Calculated properties

With DFT (PBEsol), we obtain for GaLuO3 (No. 161) a mean atomic volume of 11.2 Å³/atom.
Calculations on B2NP (No. 187) (external pressure of 1 GPa) with PBE+D3(BJ) yield a reciprocal of the direction-averaged inverse hole effective mass of 0.100 m_0.
With DFT (PBEsol), we obtain for FePtNi6 (No. 225) (under uniaxial strain of -3% in the [111] direction) a mean density of states in a window of roughly ±0.2 eV centred on E_F of 1.127 states/eV per atom, a spin polarization around the Fermi energy of -67.19 %, a largest on-site spin moment of 2.951 μB, a strain energy of 12.06 meV per atom and a longitudinal stress in uniaxial tension (+) or compression (−) of -11.59 GPa.
Calculations on CoNiAl2 (No. 123) with DFT (PBE) yield a mean density of states in a window of roughly ±0.2 eV centred on E_F of 0.462 states/eV per atom, a Fermi velocity averaged over the Fermi surface of 4.890 10⁵ m/s, a spin polarization around the Fermi energy of 19.39 % and a largest on-site spin moment of 0.521 μB.
With PBE+D3(BJ), we obtain for α-Bi2Pd (No. 12) (input structure in space group P-1) a mean density of states in a window of roughly ±0.2 eV centred on E_F of 0.377 states/eV per atom and a relative energy vs. the C2/m polymorph of 0.01 meV per atom.
With DFT (PBE), we obtain for AlN (F-43m) (-2% biaxial strain in the (111) plane) a strain energy of 13.45 meV per atom and an average in-plane stress (tensile positive) of -10.34 GPa.
Calculations on SnPbSi6 (No. 111) with DFT-LDA yield a calculated VBM–CBM gap of 0.00 eV.
With DFT (PBEsol), we obtain for Ba2SrIrO6 (Fm-3m) (remark: not the ground state) a largest on-site spin moment of 0.000 μB.
With PET-OMat-S (machine-learned potential), we obtain for TaTi3C4 (No. 215) a heat of formation of -0.22 eV per atom.
Calculations on CrW2CN2 (No. 38) with PET-OMat-S (machine-learned potential) yield a G_Hill of 184.0 GPa, a VRH Young's modulus of 471.6 GPa, a Poisson's ratio (Hill) of 0.282, a longitudinal acoustic velocity (polycrystalline average) of 6.791 km s⁻¹, a transverse sound velocity v_t of the polycrystalline aggregate of 3.744 km s⁻¹ and a θ_D from the mean sound velocity of 582.6 K.
Calculations on PdSeS (Pca21) (+0.8% biaxial strain in the (001) plane) with rev-vdW-DF2 yield a cell length a of 5.818 Å, a unit-cell edge length b of 5.722 Å, a lattice parameter c of 7.170 Å, a density of 6.051 g/cm^3, a mean nearest-neighbour (NN) spacing of 2.301 Å and a minimum first-shell distance around Se of 2.266 Å.
With DFT (PBE), we obtain for CaF2-type nickel disilicide a density of states at the Fermi energy of 0.304 states/eV per atom, a Fermi velocity averaged over the Fermi surface of 6.862 10⁵ m/s, a G_Hill of 47.97 GPa, a VRH Young's modulus of 129.6 GPa, an elastic stiffness c11 of 181.3 GPa and an elastic stiffness c12 of 126.8 GPa.
Calculations on GeSiO4 (P-421m) (at 2.5 GPa) with r2SCAN meta-GGA yield a calculated E_g (direct) of 4.007 eV.
Calculations on WSiC2 (No. 186) with SevenNet-0 (machine-learned potential) yield a bulk modulus B_0 of 231 GPa.
Calculations on ordered Mg0.5Zn0.5O (No. 160) (under biaxial strain of -2.25% in the (10-10) plane) with DFT (PBEsol) yield an electron band mass of 0.24 m_0.
Calculations on MnCoPd3Pt3 (Pmm2) (on the lattice of MnCoPd3Ni3) with PW91 yield a mean density of states in a window of roughly ±0.2 eV centred on E_F of 1.080 states/eV per atom, a spin polarization around the Fermi energy of -26.58 % and a largest on-site spin moment of 3.643 μB.